First-principles data

TaSn4S7Se3 [P3m1, No. 156], neutral Sn-on-Se antisite (Sn_{Se}) (site 2 of 3), 45-atom cell, from the pure elements; r2SCAN+D3(BJ)-ATM; E_f: 1.44 eV
YbHg2 [P6/mmm, No. 191], substitutional Sc on the Yb site (Sc_{Yb}), 1 in 12; hybrid DFT (HSE06); D(E) averaged from about 0.4 eV below to about 0.4 eV above EF: 0.368 states/eV per atom
Pd8Al2Sb [C2/m, No. 12], (100) surface, 13.2 Å film; DFT (PBEsol); WF: 4.58 eV
Zr2B [R-3m, No. 166]; DFT (PBEsol); D(E) averaged from about 0.4 eV below to about 0.4 eV above EF: 0.680 states/eV per atom
Sc3CoAl3Sn2 [P-62m, No. 189], (10-10) surface, 6.0 Å film; DFT (r2SCAN); WF: 4.02 eV
TaCr2S6 [P-31m, No. 162]; r2SCAN+D3(BJ); E_form: -1.03 eV/atom
Li2Ni13Au5 [C2/m, No. 12], middle pair; hybrid DFT (HSE06) (remark: doubtful: the run may have ended in a false, metastable or unconverged electronic or spin state); D(E) averaged from about 0.4 eV below to about 0.4 eV above EF: 0.251 states/eV per atom; spin polarization P close to the Fermi level: -15.69 %; total magnetization of the cell: 11.67 μ_B; maximum local spin moment: 1.024 μ_B
Hf2RuSi2 [P4/mbm, No. 127], (100) surface, 15.6 Å film; DFT (PBEsol); surface energy per unit area: 2.52 J m⁻²
La2RhCo3As4 [C222, No. 21], substitutional Bi on the As site (Bi_{As}) (site 1 of 3), 1 in 12; DFT (r2SCAN); cell parameter a: 6.072 Å; unit-cell edge length b: 6.069 Å; lattice parameter c: 9.527 Å; mean distance between the dopant and its 4 nearest neighbours: 2.538 Å; relative variation of the volume per atom: 2.376 %
ErCuPb [P6_3mc, No. 186], (10-10) surface, 3.9 Å film; DFT (PBEsol); D(E) averaged from about 0.2 eV below to about 0.2 eV above EF: 3.040 states/eV per atom; spin polarization P close to the Fermi level: -79.64 %; maximum local spin moment: 2.395 μ_B
La2MnPt4Si3 [P-4m2, No. 115], neutral La self-interstitial (La_{i}), 30-atom cell; DFT (PBEsol) (remark: not the ground state); D(E) averaged from about 0.4 eV below to about 0.4 eV above EF: 0.523 states/eV per atom; spin polarization P close to the Fermi level: -9.83 %; total magnetization of the cell: 11.02 μ_B; maximum local spin moment: 3.495 μ_B
LaPd4Zn [Cmmm], neutral Pd vacancy (8-fold site), 36-atom cell, from the pure elements; PET-OMat-S (machine-learned potential); E_f: 1.55 eV